- MgAl2O4 spinel [Fd-3m], point defect Ni_{i}: r2SCAN closest nickel–oxygen distance, charge state +4 1.87 Å, closest nickel–oxygen distance, charge state +3 1.87 Å, closest nickel–oxygen distance, charge state +2 1.92 Å, closest nickel–oxygen distance, charge state +1 1.84 Å, closest nickel–oxygen distance, charge state 0 1.83 Å, closest nickel–oxygen distance, charge state -2 1.98 Å